Ca₂Au₃Si (space group R3̄m, #166) / r2SCAN meta-GGA / ab-plane electron-phonon resistivity at 300 K: 21.34 μΩ-cm / phonon-limited electrical resistivity ρc at 300 K: 16.03 μΩ-cm / EPC constant λ: 0.493 / electron mean free path at 300 K: 7.628 nm
Pd₂GaAl₂ (space group P3̄m1, #164) / DFT (PBEsol) / ab-plane electron-phonon resistivity at 300 K: 6.676 μΩ-cm / phonon-limited electrical resistivity ρc at 300 K: 10.98 μΩ-cm / EPC constant λ: 0.227 / electron mean free path at 300 K: 19.55 nm
YAgSi (space group P6₃mc, #186), on the lattice of YAgGe / DFT (PBEsol) (remark: doubtful) / ab-plane electron-phonon resistivity at 300 K: 29.38 μΩ-cm / phonon-limited electrical resistivity ρc at 300 K: 92.66 μΩ-cm / EPC constant λ: 0.109 / electron mean free path at 300 K: 21.79 nm
PtNiCuAl₃ (space group P4mm, #99) / r2SCAN meta-GGA / ab-plane electron-phonon resistivity at 300 K: 10.61 μΩ-cm / phonon-limited electrical resistivity ρc at 300 K: 16.60 μΩ-cm / EPC constant λ: 0.486 / electron mean free path at 300 K: 13.20 nm
WRu₄Al₃ (space group P4/mmm, #123) / r2SCAN meta-GGA / ab-plane electron-phonon resistivity at 300 K: 8.299 μΩ-cm / phonon-limited electrical resistivity ρc at 300 K: 11.44 μΩ-cm / EPC constant λ: 0.156 / electron mean free path at 300 K: 22.58 nm
BaPdSnSi₂ (space group I4mm, #107), on the lattice of BaPdGeSi2 / DFT (PBEsol) / ab-plane electron-phonon resistivity at 300 K: 14.39 μΩ-cm / phonon-limited electrical resistivity ρc at 300 K: 29.54 μΩ-cm / EPC constant λ: 0.399 / electron mean free path at 300 K: 9.453 nm
CaCu₂GaSi (space group I4mm, #107), on the lattice of CaRh2GaSi / DFT (PBEsol) / ab-plane electron-phonon resistivity at 300 K: 17.39 μΩ-cm / phonon-limited electrical resistivity ρc at 300 K: 11.36 μΩ-cm / EPC constant λ: 0.466 / electron mean free path at 300 K: 7.483 nm
NbRh2 (space group P63/mmc) / r2SCAN meta-GGA / ab-plane electron-phonon resistivity at 300 K: 97.49 μΩ-cm / phonon-limited electrical resistivity ρc at 300 K: 49.28 μΩ-cm / EPC constant λ: 1.065 / electron mean free path at 300 K: 1.968 nm
NbRh2Zn (space group I4/mmm) / r2SCAN meta-GGA / ab-plane electron-phonon resistivity at 300 K: 32.80 μΩ-cm / phonon-limited electrical resistivity ρc at 300 K: 6.731 μΩ-cm / EPC constant λ: 0.266 / electron mean free path at 300 K: 10.86 nm
CaPt₃Ga₄ (space group P4/mmm, #123), on the lattice of SrPt3Ga4 / r2SCAN meta-GGA / ab-plane electron-phonon resistivity at 300 K: 16.42 μΩ-cm / phonon-limited electrical resistivity ρc at 300 K: 30.95 μΩ-cm / EPC constant λ: 0.570 / electron mean free path at 300 K: 6.669 nm
NbNiSi (space group P6̄2m, #189) / r2SCAN meta-GGA / ab-plane electron-phonon resistivity at 300 K: 190.2 μΩ-cm / phonon-limited electrical resistivity ρc at 300 K: 70.64 μΩ-cm / EPC constant λ: 0.652 / electron mean free path at 300 K: 2.261 nm
Mo₂PtRh (space group I4/mmm, #139) / r2SCAN meta-GGA / ab-plane electron-phonon resistivity at 300 K: 14.48 μΩ-cm / phonon-limited electrical resistivity ρc at 300 K: 18.72 μΩ-cm / EPC constant λ: 0.658 / electron mean free path at 300 K: 6.756 nm
WTaMoRu (space group P4mm, #99), on the lattice of TiTaMoRu / r2SCAN meta-GGA / ab-plane electron-phonon resistivity at 300 K: 38.12 μΩ-cm / phonon-limited electrical resistivity ρc at 300 K: 53.33 μΩ-cm / EPC constant λ: 0.615 / electron mean free path at 300 K: 4.684 nm
BaNiRhGe₂ (space group I4̄m2, #119) / r2SCAN meta-GGA / ab-plane electron-phonon resistivity at 300 K: 34.62 μΩ-cm / phonon-limited electrical resistivity ρc at 300 K: 106.6 μΩ-cm / EPC constant λ: 0.455 / electron mean free path at 300 K: 4.245 nm
Sc₂Cu₂GeSn (space group P3m1, #156) / DFT (PBEsol) (remark: doubtful) / ab-plane electron-phonon resistivity at 300 K: 16.99 μΩ-cm / phonon-limited electrical resistivity ρc at 300 K: 49.20 μΩ-cm / EPC constant λ: 0.077 / electron mean free path at 300 K: 24.44 nm
Sc₃RhAl₃Sn₂ (space group P6̄2m, #189) / r2SCAN meta-GGA / ab-plane electron-phonon resistivity at 300 K: 32.34 μΩ-cm / phonon-limited electrical resistivity ρc at 300 K: 34.77 μΩ-cm / EPC constant λ: 0.248 / electron mean free path at 300 K: 8.796 nm
La₂ScCu (space group P4mm, #99), on the lattice of La2ScAg / DFT (PBEsol) (remark: doubtful) / ab-plane electron-phonon resistivity at 300 K: 120.4 μΩ-cm / phonon-limited electrical resistivity ρc at 300 K: 204.6 μΩ-cm / EPC constant λ: 1.686 / electron mean free path at 300 K: 0.969 nm
Pt (space group Fm-3m), +2.25% biaxial strain in the (111) plane / DFT (PBEsol) / ab-plane electron-phonon resistivity at 300 K: 9.023 μΩ-cm / phonon-limited electrical resistivity ρc at 300 K: 7.577 μΩ-cm / EPC constant λ: 0.587 / electron mean free path at 300 K: 5.703 nm; vs experiment: unstrained Pt (Fm-3m): resistivity = 9.81 μΩ cm (bulk), electron–phonon coupling constant = 0.6 (empirical, from tunnelling, Tc and specific heat); unstrained Pt (fcc, Fm-3m): resistivity = 9.83 μΩ cm (273 K)
AgLaCu (space group P4/nmm, #129) / r2SCAN meta-GGA / ab-plane electron-phonon resistivity at 300 K: 43.42 μΩ-cm / phonon-limited electrical resistivity ρc at 300 K: 110.1 μΩ-cm / EPC constant λ: 0.820 / electron mean free path at 300 K: 2.602 nm
LaZrSi₃ (space group P6₃/mmc, #194) / r2SCAN meta-GGA / ab-plane electron-phonon resistivity at 300 K: 23.77 μΩ-cm / phonon-limited electrical resistivity ρc at 300 K: 26.39 μΩ-cm / EPC constant λ: 0.227 / electron mean free path at 300 K: 12.68 nm
Mo3W2Al (space group P4/mmm) / r2SCAN meta-GGA / ab-plane electron-phonon resistivity at 300 K: 51.17 μΩ-cm / phonon-limited electrical resistivity ρc at 300 K: 123.4 μΩ-cm / EPC constant λ: 0.927 / electron mean free path at 300 K: 2.226 nm
NbTiC2 (space group P4/mmm) / DFT (PBEsol) / ab-plane electron-phonon resistivity at 300 K: 16.11 μΩ-cm / phonon-limited electrical resistivity ρc at 300 K: 14.74 μΩ-cm / EPC constant λ: 0.512 / electron mean free path at 300 K: 6.470 nm
VPdS₂ (space group R3̄m, #166) / r2SCAN meta-GGA / ab-plane electron-phonon resistivity at 300 K: 23.53 μΩ-cm / phonon-limited electrical resistivity ρc at 300 K: 105.6 μΩ-cm / EPC constant λ: 0.249 / electron mean free path at 300 K: 8.551 nm
ZrZn (space group P4/mmm, #123) / r2SCAN meta-GGA (remark: doubtful) / ab-plane electron-phonon resistivity at 300 K: 28.00 μΩ-cm / phonon-limited electrical resistivity ρc at 300 K: 27.95 μΩ-cm / EPC constant λ: 0.082 / electron mean free path at 300 K: 20.62 nm